breaking of the Si-O bond in a cluster model of SiO2, Si(OSiH3)(OH)2-OH, on reaction with H2F3⁻ in the aqueous phase, 3 additional explicit water molecules, 1 M etchant, associative mechanism; ωB97M-V/SMD//B3LYP-D4 (remark: this method missed its lab check); Gibbs energy of the reactant complex relative to the separated reactants (25 °C) 6.8 kJ/mol; Gibbs energy of the first transition state relative to the separated reactants (Si-F forms and H transfer, 25 °C) 45.4 kJ/mol; Gibbs energy of the first intermediate relative to the separated reactants (adduct, 25 °C) 26.6 kJ/mol; Gibbs energy of the second intermediate relative to the separated reactants (adduct, 25 °C) 16.4 kJ/mol; Gibbs energy of the second transition state relative to the separated reactants (Si-O breaks, 25 °C) 18.2 kJ/mol; Gibbs energy of the product complex relative to the separated reactants (25 °C) -2.4 kJ/mol